Calculated properties

r2SCAN on r2SCAN+rVV10 geometries predicts that the 180° domain wall on the (213̄0) plane in wurtzite Al₀.₉₅₄B₀.₀₄₆N (IDB* inversion domain boundary, kinks every 2½ unit cells, wall step by motion of these kinks, one realization of random disorder on 216 sites) (remark: not checked against measurements) has a domain wall energy per unit area of 244 mJ/m².
LDA on r2SCAN+rVV10 geometries predicts that the 180° (010) wall between ferroelectric domains of Pca21 orthorhombic Hf₀.₂₅₀Zr₀.₇₅₀O₂ (tetragonal order parameter reversed, polar layers in phase, local symmetry Pbca, one randomly generated arrangement with 168 sites) (remark: not checked against measurements) has a domain wall energy per unit area of -29 mJ/m² and a mean barrier for the wall to move one step, held flat (with oxygen crossing the cation plane) of 234 mJ/m².
LDA on r2SCAN+rVV10 geometries predicts that the 180° (010) wall between ferroelectric domains of Pca21 orthorhombic HfO₂ (with the tetragonal pattern reversed and the polar layers shifted by half a cell, strained across the polar axis by 0% along a and -3% along b) (remark: not checked against measurements; a lower form on the path isn't counted) has a domain wall energy per unit area of 354 mJ/m² and a barrier for the whole wall to move one step, with oxygen staying in its cation tetrahedron of 612.9 mJ/m².
HSE06 on r2SCAN+rVV10 geometries gives the 180° domain wall on the (101̄0) plane in wurtzite Al₀.₈₃₃Sc₀.₀₈₃Ga₀.₀₈₃N (zigzag IDB*, single disorder realization, 216 sites) (remark: not checked against measurements) a domain wall energy per unit area of 228 mJ/m² and a mean DW migration barrier, planar wall, per step of 519 mJ/m².
r2SCAN meta-GGA predicts that the 180° (010) wall between ferroelectric domains of Pca21 orthorhombic Hf₀.₅Zr₀.₅O₂ (with the tetragonal pattern reversed and the polar layers in register, which is locally Pbca, cations ordered in planes that alternate along c) (remark: not checked against measurements) has a domain wall energy per unit area of -19.1 mJ/m², a barrier for the whole wall to move one step, with oxygen staying in its cation tetrahedron of 527.2 mJ/m² and a polarisation change across the wall, with oxygen remaining in its cation tetrahedron of 103.7 μC/cm².
DFT (PBEsol) predicts that the 180° domain wall on (21-30) in wurtzite GaN (an IDB* with a kink every 2½ cells, whose step moves those kinks, at -3% biaxial strain across the polar axis) (remark: not checked against measurements) has a domain wall energy per unit area of 433 mJ/m², an areal energy barrier for rigid domain-wall motion by one step of 259.9 mJ/m² and a ΔP between the adjacent domains of 293.4 μC/cm².
DFT (PBEsol) predicts that the 180° domain wall on (10-10) in wurtzite CuBr (the zigzag inversion boundary IDB*, at -3% biaxial strain across the polar axis) (remark: not checked against measurements; sensitive to the k-mesh; a lower form on the path isn't counted) has a domain wall energy per unit area of -106.4 mJ/m².
r2SCAN+rVV10 gives the 180° domain wall on the (112̄0) plane in wurtzite Al₀.₆₆₇Sc₀.₃₃₃N ({11-20} inversion domain boundary, 240 sites, one random draw of the alloy disorder) (remark: not checked against measurements) a domain wall energy per unit area of 224 mJ/m² and a mean DW migration barrier, planar wall, per step of 158 mJ/m².
r2SCAN meta-GGA gives the 180° domain wall on (100) in tetragonal PbTiO3 (at -1% biaxial strain across the polar axis) (remark: not checked against measurements; the cell's two walls may interact) a domain wall energy per unit area of 332 mJ/m².
DFT (PBEsol) gives the 180° domain wall on the (112̄0) plane in wurtzite AlN (armchair IDB, ε11 = ε22 = -1% (3 = polar axis)) (remark: not checked against measurements) a domain wall energy per unit area of 310.6 mJ/m², an areal energy barrier for rigid domain-wall motion by one step of 310.3 mJ/m² and a ΔP between the adjacent domains of 277.3 μC/cm².
HSE06 on r2SCAN+rVV10 geometries gives the 180° domain wall on the (314̄0) plane in wurtzite MgS (array of kinks spaced 3.5 cells apart on an IDB*, wall moves as the kinks move, -3% equibiaxial strain in the (0001) plane) (remark: not checked against measurements) a domain wall energy per unit area of 107.7 mJ/m² and an areal energy barrier for rigid domain-wall motion by one step of 67.6 mJ/m².
LDA on r2SCAN+rVV10 geometries predicts that the 180° domain wall on the (101̄0) plane in wurtzite Al₀.₇₄₁Mg₀.₁₃₀Ti₀.₁₃₀N (zigzag IDB*, single disorder realization, 216 sites) (remark: not checked against measurements) has a domain wall energy per unit area of 190 mJ/m² and a mean DW migration barrier, planar wall, per step of 355 mJ/m².
LDA on r2SCAN+rVV10 geometries gives the (101̄0)-oriented 180° wall in LiNbO₃ (R3c) (X wall, +1% biaxial strain in the (0001) plane) (remark: not checked against measurements; the cell's two walls differ) a domain wall energy per unit area of 130 mJ/m² and an areal energy barrier for rigid domain-wall motion by one step of 16.4 mJ/m².
DFT (PBEsol) predicts that a 90° (011) domain wall with head-to-tail polarization in ferroelectric Pca2_1 Zr₀.₇₅Hf₀.₂₅O₂ (a twin that exchanges b and c, by the operation (-a,c,b), cations ordered with one Hf in each 12-atom cell) (remark: not checked against measurements) has a domain wall energy per unit area of 507 mJ/m², a barrier for the whole wall to move one step, with oxygen staying in its cation tetrahedron of 134.0 mJ/m² and a polarisation change across the wall, with oxygen remaining in its cation tetrahedron of 77.2 μC/cm².
HSE06 on r2SCAN+rVV10 geometries predicts that the (101̄0)-oriented 180° wall in LiTaO₃ (R3c) (X wall, -2% biaxial strain in the (0001) plane) (remark: not checked against measurements; the cell's two walls differ) has a domain wall energy per unit area of 93.7 mJ/m² and an areal energy barrier for rigid domain-wall motion by one step of 14.8 mJ/m².
r2SCAN on r2SCAN+rVV10 geometries gives the 180° domain wall on (10-10) in wurtzite Al0.750Gd0.250N (the zigzag inversion boundary IDB*, one random arrangement of 216 sites) (remark: not checked against measurements) a domain wall energy per unit area of 111 mJ/m² and a mean DW migration barrier, planar wall, per step of 438 mJ/m².